{"formula": "an N vacancy near the interface of Si3N4 on the polar faces of GaN", "case": "1.4 Å into the amorphous Si3N4 from interface 2, the N face, (000-1), of GaN against Si3N4, at a site bonded to 3 Si", "xc": "HISS", "remark": "one site in one model; not converged with the cell's size; the same calculation in HSE06 missed its lab check", "effective correlation energy U for defect charge q = 0 [eV]": -1.07}
{"formula": "amorphous phase of In-Ga-Zn-O with 5:1:3 cation stoichiometry", "case": "Zn atom (neighbours O at 1.83, 1.84 and 2.04 Å; nearest metal In at 2.90 Å; 2.4 Å from the defect) at an O vacancy (charge +2; the missing O was bonded to 1 Ga and 2 Zn; nearest metals Zn at 2.4 Å, Zn at 2.5 Å, Ga at 2.7 Å, In at 2.9 Å and Ga at 3.4 Å)", "xc": "HSE06 on r²SCAN geometries", "remark": "such values missed their lab check; a learned potential made the glass; the sign means little, as η is near 1", "nuclear quadrupole coupling constant C_Q of ⁶⁷Zn [MHz]": -48.9, "quadrupole asymmetry parameter η": 0.94}
{"formula": "gas-phase reaction Cr(C6H6)(CO)3 → Cr(C6H6)(CO)2 + CO", "xc": "a collision-limit estimate on ωB97M-V//PBE0-D3(BJ)", "remark": "not checked against measurements; unsure, as CCSD(T) disagrees; a ground state's spin is unsure", "log10(k∞,max/s⁻¹) at 200 °C": 0.2, "log10(k∞,max/s⁻¹) at 300 °C": 3.5, "log10(k∞,max/s⁻¹) at 400 °C": 5.8}
{"formula": "gas-phase dissociative electron attachment e⁻ + MoCpMe(CO)3 → MoCp(CO)3⁻ + CH3", "xc": "B2GP-PLYP-D3(BJ)//ωB97X-D3(BJ)", "remark": "not checked against measurements", "reaction threshold energy from thermochemistry at 0 K [eV]": -0.75}
{"formula": "amorphous In2O3", "case": "O atom (bonded to 4 In; 3.57 Å from the defect) at interstitial H (charge -1; as a hydroxyl; nearest metals In at 2.6 Å, In at 2.7 Å, In at 2.8 Å, In at 2.9 Å and In at 3.0 Å)", "xc": "HSE06 on r²SCAN geometries", "remark": "such values missed their lab check; a learned potential made the glass; metals trap two of the electrons, and in HSE06 such forms are almost never as stable as charge +1; includes a lasting rearrangement of the glass", "NQCC C_Q for ¹⁷O [MHz]": 4.66}
{"formula": "F-terminated Si(100)-(2×1) (one F per dimer atom)", "case": "etch step F2(g) → F (on a further Si and a further Si) + F (on a further Si), with the surface's Si-Si parted (the first reaction of F2 near the Si-O back bond of (*O)2(*SiF)SiF; O inserted in two of its back bonds), 1.18 nm² slab model", "xc": "r²SCAN+rVV10", "remark": "the saddle may be that of another motion", "zero-point energy term ΔZPE in the reaction barrier from the adsorbed state [eV]": -0.01, "change in zero-point energy from the separated reactants to the transition state [eV]": 0.01}
{"formula": "Si-O bond breaking by the H3PO4/H3O⁺ pair in the water-solvated Si(CH3)(OH)2-OSiH3 cluster model of a low-dielectric-constant organosilicate", "case": "extra explicit H2O: 3, etchant: 1 M and preassociated, path: direct, adduct-free, not the lowest found", "xc": "ωB97M-V/SMD//B3LYP-D4", "remark": "this method missed its lab check", "activation free energy at 25 °C (largest rise from the reactants or any earlier minimum) [kJ mol⁻¹]": 75.6}
{"formula": "amorphous In-Ga-Zn oxide (In:Ga:Zn = 1:2:1)", "case": "In atom (neighbours O at 2.18, 2.19, 2.19, 2.22, 2.23 and 2.23 Å; nearest metal Ga at 3.12 Å; 3.92 Å from the defect) at an O vacancy holding one H (charge 0; as H on metal; the missing O was bonded to 1 In and 2 Ga; nearest metals In at 1.5 Å, Ga at 1.8 Å, Zn at 2.3 Å, Ga at 2.8 Å and Zn at 3.7 Å)", "xc": "LAK on r²SCAN geometries", "remark": "not checked against measurements; a learned potential made the glass; the isotropic part lacks core polarization; this form is never the stable one in HSE06", "A_iso(¹¹⁵In) [MHz]": -30.1, "smallest-magnitude principal value of the ¹¹⁵In hyperfine tensor [MHz]": -29.6, "middle eigenvalue of the In-115 hyperfine matrix (ordered by magnitude) [MHz]": -29.9, "principal value of A(¹¹⁵In) with the largest magnitude [MHz]": -30.6}